DFT results

Q: What does ωB97M-V/SMD//B3LYP-D4 give for H3PO4-mediated Si–N bond cleavage in the SiF3-NHSiF3 cluster model of SiN_x in water (plus 3 explicit H2O, etchant conc. 1 M, proceeding associatively) (remark: this method missed its lab check; ωB97M-V's Si-N barriers are far below those from measured etch rates)?
A: The gas-phase electronic part of the Gibbs energy barrier at 25 °C is 67.3 kJ/mol, the continuum solvation part of the Gibbs energy barrier at 25 °C is -27.0 kJ/mol, the zero-point part of the Gibbs energy barrier at 25 °C is -1.4 kJ/mol, the thermal enthalpy part of the Gibbs energy barrier at 25 °C is -4.2 kJ/mol and the entropic (-TΔS) part of the Gibbs energy barrier at 25 °C is 8.8 kJ/mol.

Q: What does ωB97M-V/SMD//B3LYP-D4 give for the aqueous cleavage of the Al-N bond of AlCl2(H2O)-NHAl(OH)2(H2O) (a cluster model of AlN) by HCl (3 further explicit waters, etchant at 1 mol/L, its parts already together, a path on which the metal first binds the new group) (remark: this method missed its lab check; a structure keeps a stray imaginary mode; the metal has fewer neighbors than in many solids, so may react far more easily than its film; the metal may hold too few waters; ωB97M-V's barriers on metals are below measured ones; forms with a further bridge, which can be much lower, were left out)?
A: The gas-phase electronic part of the Gibbs energy barrier at 25 °C is 60.6 kJ/mol, the continuum solvation part of the Gibbs energy barrier at 25 °C is 25.1 kJ/mol, the zero-point part of the Gibbs energy barrier at 25 °C is -6.2 kJ/mol, the thermal enthalpy part of the Gibbs energy barrier at 25 °C is -0.8 kJ/mol and the entropic (-TΔS) part of the Gibbs energy barrier at 25 °C is 3.5 kJ/mol.

Q: What does ωB97M-V/SMD//B3LYP-D4 give for the cleavage of the Sn–O bond by HF in water for the SnF3-OSn(OH)3 cluster model of SnO2 (3 additional explicit water molecules, 1 M etchant, pathway in which the metal first binds the incoming group) (remark: this method missed its lab check; the metal has fewer neighbors than in many solids, so may react far more easily than its film; the metal may hold too few waters; ωB97M-V's barriers on metals are below measured ones; forms with a further bridge, which can be much lower, were left out)?
A: The gas-phase electronic part of the Gibbs energy barrier at 25 °C is 28.3 kJ/mol, the continuum solvation part of the Gibbs energy barrier at 25 °C is 44.2 kJ/mol, the zero-point part of the Gibbs energy barrier at 25 °C is -2.2 kJ/mol, the thermal enthalpy part of the Gibbs energy barrier at 25 °C is 0.0 kJ/mol and the entropic (-TΔS) part of the Gibbs energy barrier at 25 °C is -1.1 kJ/mol.

Q: What does ωB97M-V/SMD//B3LYP-D4 give for OH⁻ attack on a Si(OH)3-OSiH3 cluster representing SiO2 with Si–O bond rupture in aqueous medium (plus 6 explicit H2O, etchant conc. 1 M, proceeding associatively) (remark: this method missed its lab check)?
A: The gas-phase electronic part of the Gibbs energy barrier at 25 °C is 23.9 kJ/mol, the continuum solvation part of the Gibbs energy barrier at 25 °C is 26.3 kJ/mol, the zero-point part of the Gibbs energy barrier at 25 °C is 0.6 kJ/mol, the thermal enthalpy part of the Gibbs energy barrier at 25 °C is -4.1 kJ/mol and the entropic (-TΔS) part of the Gibbs energy barrier at 25 °C is 9.2 kJ/mol.

Task: estimate the ωB97M-V/SMD//B3LYP-D4 result for the aqueous cleavage of the Si-Ge bond of SiH(GeH3)2-GeH3 (a cluster model of SiGe) by F⁻ with NH4⁺ (3 further explicit waters, etchant at 1 mol/L, its parts already together, associative path) (remark: this method missed its lab check; ωB97M-V's barriers for Ge and SiGe are far above those from measured etch rates).
Answer: gas-phase electronic part of the Gibbs energy barrier at 25 °C 47.7 kJ/mol, continuum solvation part of the Gibbs energy barrier at 25 °C 1.5 kJ/mol, zero-point part of the Gibbs energy barrier at 25 °C -8.6 kJ/mol, thermal enthalpy part of the Gibbs energy barrier at 25 °C 1.8 kJ/mol and entropic (-TΔS) part of the Gibbs energy barrier at 25 °C 50.8 kJ/mol

Q: What does ωB97M-V/SMD//B3LYP-D4 give for the aqueous oxidation of the Si-H bond of Si(SiH3)2(OH)-H (a cluster model of silicon) by H2O2 (3 further explicit waters, etchant at 1 mol/L, multistep oxidation) (remark: this method missed its lab check)?
A: The gas-phase electronic part of the Gibbs energy barrier at 25 °C is 24.7 kJ/mol, the continuum solvation part of the Gibbs energy barrier at 25 °C is 43.7 kJ/mol, the zero-point part of the Gibbs energy barrier at 25 °C is 0.9 kJ/mol and the thermal enthalpy part of the Gibbs energy barrier at 25 °C is -4.4 kJ/mol.

Task: estimate the ωB97M-V/SMD//B3LYP-D4 result for the cleavage of the Si–O bond by HF in water for the Si(OH)3-OSi(OH)3 cluster model of SiO2 (plus 4 explicit H2O, etchant conc. 1 M, proceeding associatively) (remark: this method missed its lab check).
Answer: gas-phase electronic part of the Gibbs energy barrier at 25 °C -27.1 kJ/mol, continuum solvation part of the Gibbs energy barrier at 25 °C -0.7 kJ/mol, zero-point part of the Gibbs energy barrier at 25 °C 19.9 kJ/mol, thermal enthalpy part of the Gibbs energy barrier at 25 °C -7.4 kJ/mol and entropic (-TΔS) part of the Gibbs energy barrier at 25 °C 72.0 kJ/mol

Q: What does ωB97M-V/SMD//B3LYP-D4 give for the reaction of the F⁻ anion with WO2(OH)–OWO2OH (model compound for WO3) that cleaves the W–O linkage in water (6 additional explicit water molecules, 1 M etchant, pathway in which the metal first binds the incoming group) (remark: this method missed its lab check; the metal has fewer neighbors than in many solids, so may react far more easily than its film; the metal may hold too few waters; ωB97M-V's barriers on metals are below measured ones; forms with a further bridge, which can be much lower, were left out)?
A: The gas-phase electronic part of the Gibbs energy barrier at 25 °C is 56.8 kJ/mol, the continuum solvation part of the Gibbs energy barrier at 25 °C is 0.2 kJ/mol, the zero-point part of the Gibbs energy barrier at 25 °C is -8.6 kJ/mol, the thermal enthalpy part of the Gibbs energy barrier at 25 °C is -0.1 kJ/mol and the entropic (-TΔS) part of the Gibbs energy barrier at 25 °C is -2.4 kJ/mol.

Q: What does ωB97M-V/SMD//B3LYP-D4 give for the cleavage of the Hf–O bond by HCl in water for the Hf(OH)F2-OHf(OH)3 cluster model of HfO2 (3 extra explicit H2O, [preassociated etchant] = 1 M, via initial coordination of the entering group to the metal) (remark: this method missed its lab check; the metal has fewer neighbors than in many solids, so may react far more easily than its film; the metal may hold too few waters; ωB97M-V's barriers on metals are below measured ones; forms with a further bridge, which can be much lower, were left out)?
A: The gas-phase electronic part of the Gibbs energy barrier at 25 °C is 63.7 kJ/mol, the continuum solvation part of the Gibbs energy barrier at 25 °C is 5.9 kJ/mol, the zero-point part of the Gibbs energy barrier at 25 °C is -2.7 kJ/mol, the thermal enthalpy part of the Gibbs energy barrier at 25 °C is -1.1 kJ/mol and the entropic (-TΔS) part of the Gibbs energy barrier at 25 °C is 2.0 kJ/mol.

Q: What does ωB97M-V/SMD//B3LYP-D4 give for aqueous-phase Ge–O bond scission by HF + H3O⁺ in the SiGe model cluster GeH(SiH3)2-OH (extra explicit H2O: 3, etchant: 1 mol/L, preassociated, mechanism: associative) (remark: this method missed its lab check; rough, as its top isn't a saddle)?
A: The gas-phase electronic part of the Gibbs energy barrier at 25 °C is -70.7 kJ/mol, the continuum solvation part of the Gibbs energy barrier at 25 °C is 25.1 kJ/mol, the zero-point part of the Gibbs energy barrier at 25 °C is 9.3 kJ/mol, the thermal enthalpy part of the Gibbs energy barrier at 25 °C is 5.3 kJ/mol and the entropic (-TΔS) part of the Gibbs energy barrier at 25 °C is 42.0 kJ/mol.

Q: What does ωB97M-V/SMD//B3LYP-D4 give for the aqueous cleavage of the Si-N bond of Si(OPO(OH)2)(OH)2-NHSiH3 (a cluster model of nitride in phosphoric acid) by HF with HCl (extra explicit H2O: 3, etchant: 1 mol/L, preassociated, mechanism: associative) (remark: this method missed its lab check; ωB97M-V's Si-N barriers are far below those from measured etch rates)?
A: The gas-phase electronic part of the Gibbs energy barrier at 25 °C is 25.4 kJ/mol, the continuum solvation part of the Gibbs energy barrier at 25 °C is -0.3 kJ/mol, the zero-point part of the Gibbs energy barrier at 25 °C is -4.8 kJ/mol, the thermal enthalpy part of the Gibbs energy barrier at 25 °C is 0.1 kJ/mol and the entropic (-TΔS) part of the Gibbs energy barrier at 25 °C is -1.1 kJ/mol.

Q: What does ωB97M-V/SMD//B3LYP-D4 give for the aqueous oxidation of the Si-Si bond of SiF3-Si(GeH3)3 (a cluster model of SiGe) by H2O2 (3 further explicit waters, etchant at 1 mol/L, multistep oxidation) (remark: this method missed its lab check)?
A: The gas-phase electronic part of the Gibbs energy barrier at 25 °C is -6.6 kJ/mol, the continuum solvation part of the Gibbs energy barrier at 25 °C is 12.9 kJ/mol, the zero-point part of the Gibbs energy barrier at 25 °C is 1.4 kJ/mol, the thermal enthalpy part of the Gibbs energy barrier at 25 °C is -2.8 kJ/mol and the entropic (-TΔS) part of the Gibbs energy barrier at 25 °C is 62.8 kJ/mol.

Q: What does ωB97M-V/SMD//B3LYP-D4 give for Si-Ge bond oxidation by H2O2 + F⁻ (aqueous, SiGe cluster model Si(OH)3-GeH3) (3 extra waters included explicitly, relative to the preassociated etchant at 1 M, multistep oxidation path) (remark: this method missed its lab check; ωB97M-V's barriers for Ge and SiGe are far above those from measured etch rates)?
A: The gas-phase electronic part of the Gibbs energy barrier at 25 °C is 85.8 kJ/mol, the continuum solvation part of the Gibbs energy barrier at 25 °C is -28.2 kJ/mol, the zero-point part of the Gibbs energy barrier at 25 °C is -7.6 kJ/mol, the thermal enthalpy part of the Gibbs energy barrier at 25 °C is 2.1 kJ/mol and the entropic (-TΔS) part of the Gibbs energy barrier at 25 °C is -2.8 kJ/mol.

Task: estimate the ωB97M-V/SMD//B3LYP-D4 result for the wet-etch step cleaving the Si-H bond of Si(GeH3)3-H (SiGe cluster model) with HF2⁻ and NH4⁺ in water (extra explicit H2O: 3, etchant: 1 mol/L, preassociated, mechanism: associative) (remark: this method missed its lab check).
Answer: gas-phase electronic part of the Gibbs energy barrier at 25 °C 47.7 kJ/mol, continuum solvation part of the Gibbs energy barrier at 25 °C -7.9 kJ/mol, zero-point part of the Gibbs energy barrier at 25 °C -2.3 kJ/mol, thermal enthalpy part of the Gibbs energy barrier at 25 °C 2.5 kJ/mol and entropic (-TΔS) part of the Gibbs energy barrier at 25 °C 48.7 kJ/mol

Task: estimate the ωB97M-V/SMD//B3LYP-D4 result for the aqueous oxidation of the Si-Si bond of SiH(SiH3)F-SiH3 (a cluster model of silicon) by peracetic acid with HF (3 further explicit waters, etchant at 1 mol/L, its parts already together, multistep oxidation) (remark: this method missed its lab check).
Answer: gas-phase electronic part of the Gibbs energy barrier at 25 °C 58.3 kJ/mol, continuum solvation part of the Gibbs energy barrier at 25 °C -29.4 kJ/mol, zero-point part of the Gibbs energy barrier at 25 °C -0.5 kJ/mol, thermal enthalpy part of the Gibbs energy barrier at 25 °C 0.3 kJ/mol and entropic (-TΔS) part of the Gibbs energy barrier at 25 °C 52.8 kJ/mol

Task: estimate the ωB97M-V/SMD//B3LYP-D4 result for the reaction in which H2O2 in water oxidizes the gallium–arsenic bond of the GaAs model cluster Ga(OH)2(H2O)-AsH2 (extra explicit H2O: 6, etchant: 1 mol/L, reaction type: multistep oxidation) (remark: this method missed its lab check; probably too high, as this functional overestimates saddles with a long O-O bond; the metal has fewer neighbors than in many solids, so may react far more easily than its film; the metal may hold too few waters; ωB97M-V's barriers on metals are below measured ones).
Answer: gas-phase electronic part of the Gibbs energy barrier at 25 °C 97.9 kJ/mol, continuum solvation part of the Gibbs energy barrier at 25 °C 17.4 kJ/mol, zero-point part of the Gibbs energy barrier at 25 °C -3.8 kJ/mol, thermal enthalpy part of the Gibbs energy barrier at 25 °C -2.7 kJ/mol and entropic (-TΔS) part of the Gibbs energy barrier at 25 °C 8.0 kJ/mol

Q: What does ωB97M-V/SMD//B3LYP-D4 give for the aqueous cleavage of the Ti-N bond of Ti(OOH)(OH)2-NHTi(OH)3 (a cluster model of titanium nitride in peroxide) by HCl (3 further explicit waters, etchant at 1 mol/L, its parts already together, a path on which the metal first binds the new group) (remark: this method missed its lab check; rough, as its top isn't a saddle; the metal has fewer neighbors than in many solids, so may react far more easily than its film; the metal may hold too few waters; ωB97M-V's barriers on metals are below measured ones; forms with a further bridge, which can be much lower, were left out)?
A: The gas-phase electronic part of the Gibbs energy barrier at 25 °C is 84.7 kJ/mol, the continuum solvation part of the Gibbs energy barrier at 25 °C is -14.4 kJ/mol, the zero-point part of the Gibbs energy barrier at 25 °C is -7.1 kJ/mol, the thermal enthalpy part of the Gibbs energy barrier at 25 °C is 2.2 kJ/mol and the entropic (-TΔS) part of the Gibbs energy barrier at 25 °C is -4.5 kJ/mol.

Task: estimate the ωB97M-V/SMD//B3LYP-D4 result for HF-mediated Si–N bond cleavage in the SiF3-N(SiH3)2 cluster model of SiN_x in water (plus 6 explicit H2O, etchant conc. 1 M, proceeding associatively) (remark: this method missed its lab check; ωB97M-V's Si-N barriers are far below those from measured etch rates).
Answer: gas-phase electronic part of the Gibbs energy barrier at 25 °C 68.4 kJ/mol, continuum solvation part of the Gibbs energy barrier at 25 °C -43.7 kJ/mol, zero-point part of the Gibbs energy barrier at 25 °C 1.3 kJ/mol, thermal enthalpy part of the Gibbs energy barrier at 25 °C -3.1 kJ/mol and entropic (-TΔS) part of the Gibbs energy barrier at 25 °C 8.6 kJ/mol

Task: estimate the ωB97M-V/SMD//B3LYP-D4 result for H3PO4-induced Ti–O bond scission in Ti(OH)3-OSi(OH)3 (a cluster representing titanium silicate) in water (3 additional explicit water molecules, 1 M etchant, pathway in which the metal first binds the incoming group) (remark: this method missed its lab check; the metal has fewer neighbors than in many solids, so may react far more easily than its film; the metal may hold too few waters; ωB97M-V's barriers on metals are below measured ones; forms with a further bridge, which can be much lower, were left out).
Answer: gas-phase electronic part of the Gibbs energy barrier at 25 °C -38.2 kJ/mol, continuum solvation part of the Gibbs energy barrier at 25 °C 83.7 kJ/mol, zero-point part of the Gibbs energy barrier at 25 °C -1.0 kJ/mol, thermal enthalpy part of the Gibbs energy barrier at 25 °C -1.5 kJ/mol and entropic (-TΔS) part of the Gibbs energy barrier at 25 °C 2.0 kJ/mol

Task: estimate the ωB97M-V/SMD//B3LYP-D4 result for the aqueous oxidation of the Si-Ge bond in SiH2(OH)-GeH3, a cluster model of SiGe, by peracetic acid with HF (3 extra waters included explicitly, relative to the preassociated etchant at 1 M, multistep oxidation path) (remark: this method missed its lab check; ωB97M-V's barriers for Ge and SiGe are far above those from measured etch rates).
Answer: gas-phase electronic part of the Gibbs energy barrier at 25 °C 54.9 kJ/mol, continuum solvation part of the Gibbs energy barrier at 25 °C -34.3 kJ/mol, zero-point part of the Gibbs energy barrier at 25 °C 7.5 kJ/mol, thermal enthalpy part of the Gibbs energy barrier at 25 °C -0.7 kJ/mol and entropic (-TΔS) part of the Gibbs energy barrier at 25 °C 53.9 kJ/mol

Q: What does ωB97M-V/SMD//B3LYP-D4 give for hydrolysis of Si(CH2SiH3)(OH)2–NHSiH3 (a cluster mimicking SiCN) at the Si–N bond promoted by NH3(aq) (plus 3 explicit H2O, etchant conc. 1 M, proceeding associatively) (remark: this method missed its lab check; ωB97M-V's Si-N barriers are far below those from measured etch rates)?
A: The gas-phase electronic part of the Gibbs energy barrier at 25 °C is -32.4 kJ/mol, the continuum solvation part of the Gibbs energy barrier at 25 °C is 37.2 kJ/mol, the zero-point part of the Gibbs energy barrier at 25 °C is 9.1 kJ/mol, the thermal enthalpy part of the Gibbs energy barrier at 25 °C is -5.8 kJ/mol and the entropic (-TΔS) part of the Gibbs energy barrier at 25 °C is 68.2 kJ/mol.

Q: What does ωB97M-V/SMD//B3LYP-D4 give for the aqueous Ge(OH)3-Cl + HCl reaction (Ge-Cl cleavage) (extra explicit H2O: 3, etchant: 1 mol/L, preassociated, mechanism: associative) (remark: this method missed its lab check)?
A: The gas-phase electronic part of the Gibbs energy barrier at 25 °C is -123.0 kJ/mol, the continuum solvation part of the Gibbs energy barrier at 25 °C is 83.6 kJ/mol, the zero-point part of the Gibbs energy barrier at 25 °C is 12.6 kJ/mol, the thermal enthalpy part of the Gibbs energy barrier at 25 °C is 0.6 kJ/mol and the entropic (-TΔS) part of the Gibbs energy barrier at 25 °C is 51.4 kJ/mol.

Q: What does ωB97M-V/SMD//B3LYP-D4 give for Si-Si scission by OH⁻(aq) (Si model cluster: Si(SiH3)(OH)2-SiH3) (plus 2 explicit H2O, etchant conc. 1 M, proceeding associatively) (remark: this method missed its lab check)?
A: The gas-phase electronic part of the Gibbs energy barrier at 25 °C is 35.3 kJ/mol, the continuum solvation part of the Gibbs energy barrier at 25 °C is 4.6 kJ/mol, the zero-point part of the Gibbs energy barrier at 25 °C is -1.3 kJ/mol, the thermal enthalpy part of the Gibbs energy barrier at 25 °C is -3.9 kJ/mol and the entropic (-TΔS) part of the Gibbs energy barrier at 25 °C is 9.3 kJ/mol.

Task: estimate the ωB97M-V/SMD//B3LYP-D4 result for the oxidative reaction between the HO2⁻ ion and the Si–H bond of SiH(GeH3)(OH)–H (model cluster for SiGe) in aqueous medium (extra explicit H2O: 3, etchant: 1 mol/L, reaction type: multistep oxidation) (remark: this method missed its lab check; probably too high, as this functional overestimates saddles with a long O-O bond).
Answer: gas-phase electronic part of the Gibbs energy barrier at 25 °C 34.6 kJ/mol, continuum solvation part of the Gibbs energy barrier at 25 °C 26.2 kJ/mol, zero-point part of the Gibbs energy barrier at 25 °C -3.6 kJ/mol, thermal enthalpy part of the Gibbs energy barrier at 25 °C -3.0 kJ/mol and entropic (-TΔS) part of the Gibbs energy barrier at 25 °C 9.2 kJ/mol